Calculated properties

low-density amorphous InGaZnO₄ (4.75 g/cm³), Zn atom (neighbours O at 1.91, 1.93, 2.00 and 2.02 Å; nearest metal Ga at 2.75 Å; 4.55 Å from the defect) at an O vacancy (charge +1; the missing O was bonded to 2 In and 1 Ga; nearest metals Ga at 1.8 Å, In at 2.1 Å, Zn at 3.3 Å, In at 3.5 Å and In at 3.7 Å) | HSE06 on r²SCAN geometries (remark: a learned potential made the glass; this form is never the stable one in HSE06) | net s spin on the atom (in its PAW sphere): 0.004 electrons | net p spin on the atom (in its PAW sphere): 0.004 electrons | net d spin on the atom (in its PAW sphere): 0.003 electrons